First-principles data

Formula & Symmetry & Method & Remark & Result & experimental value \\
\hline
As-doped (10^17.3 cm⁻³) ZnTe alloyed with 10% CdTe and grown at 600 °C with an anion share of 0.1 & - & VASP (PBEsol with hybrid band edges) & - & log10 hole carrier concentration (cm-3) 17.22; acceptor level measured from the valence-band edge 0.0519 eV; log10 of the compensating charge density in cm⁻³ 14.76; supersaturation Δμ -0.454 eV & - \\
Li$_2$CaO$_2$ & P$\bar{3}$m1, No. 164 & an optimally tuned hybrid & - & calculated energy gap 7.80 eV & - \\
ScTiSb & Cmcm & r²SCAN+rVV10, with faces that a learned potential relaxed and DFT didn't & - & formation energy of a 5 nm nanoparticle from MLIP-relaxed slabs (no DFT relaxation) -0.580 eV/atom & - \\
GaN: GaN with 1 Mg, 2 O and 1 H added, and 1 N removed, in charge state −2, structure f4dca0 & - & our DFT code (PBEsol) & - & energy difference ΔE with respect to the starting configuration -2.32 eV & - \\
CrCl$_2$ (chromium(II) chloride) & P2$_1$/c, No. 14 & r²SCAN+rVV10 & - & mass density 3.07 g/cm3; decomposition energy (negative if stable) 14 meV/atom; cohesive energy of the solid 3.56 eV/atom & CrCl2 (Pnnm): density 2.88 g/cm³ (298 K), cohesive energy 3.58 eV per atom (heats of formation) \\
Zr2WB6 & P6/mmm & DFT-r2SCAN & - & mass density 8.19 g/cm3; decomposition energy (negative if stable) 99 meV/atom; cohesive energy of the solid 7.01 eV/atom; DOS(E$_F$) 0.26 per eV per atom & - \\
CdCl2 & I-42d & r²SCAN+U, scaled to measurement & - & r2SCAN+U-derived photon energy of Mn(II) emission 2.33 eV & - \\
4-fold vacancy next to a single Mg atom in polar HfO$_2$ (Δμ(O) = −2 eV) & - & VASP (HSE06 single points, Freysoldt) & Fermi level 2 eV below the conduction edge & formation energy (E$_{form}$) 2.58 eV & - \\